Within learned potential, on a structure that it relaxed and DFT didn't, InMo3Se3(10-10) surface (P63/m, hexagonal) (slab: large) is found to have an adsorption energy of C by a learned potential, on a structure that it relaxed and DFT didn't of 3.79 eV, an adsorption energy of O by a learned potential, on a structure that it relaxed and DFT didn't of 2.01 eV and an adsorption energy of C less that of O by a learned potential, on a structure that it relaxed and DFT didn't of 1.781 eV.

L21 Co2VSi(1 1 0) surface (slab: large) was studied in learned potential, on a structure that it relaxed and DFT didn't, where its adsorption energy of C by a learned potential, on a structure that it relaxed and DFT didn't equals 1.04 eV, its adsorption energy of O by a learned potential, on a structure that it relaxed and DFT didn't equals -1.52 eV and its adsorption energy of C less that of O by a learned potential, on a structure that it relaxed and DFT didn't equals 2.557 eV.

Within learned potential, on a structure that it relaxed and DFT didn't, Fe3Rh4Si(11-20) surface (R-3m, rhombohedral) is found to have an adsorption energy of C by a learned potential, on a structure that it relaxed and DFT didn't of 2.04 eV, an adsorption energy of O by a learned potential, on a structure that it relaxed and DFT didn't of -0.38 eV and an adsorption energy of C less that of O by a learned potential, on a structure that it relaxed and DFT didn't of 2.41 eV.

Fe3CoAl4(1 0 4) surface (P4/mmm, tetragonal) was studied in learned potential, on a structure that it relaxed and DFT didn't, where its adsorption energy of C by a learned potential, on a structure that it relaxed and DFT didn't equals 2.45 eV, its adsorption energy of O by a learned potential, on a structure that it relaxed and DFT didn't equals -0.89 eV and its adsorption energy of C less that of O by a learned potential, on a structure that it relaxed and DFT didn't equals 3.34 eV.